{"compound": "HfO2", "space_group": "Pca21", "system": "hafnium-site magnesium next to oxygen-site nitrogen, charge +2, spin 1/2, on the O site with 3 Hf at a mean 2.10 Å, about C1 symmetry", "method": "DD-PBE0 on HSE06 geometries", "remark": "the electron may be partly the host's own", "net spin on all the Hf atoms [electrons]": 0.02, "net spin on all the Mg atoms [electrons]": 0.00, "net spin on all the N atoms [electrons]": 0.59, "net spin on all the O atoms [electrons]": 0.38}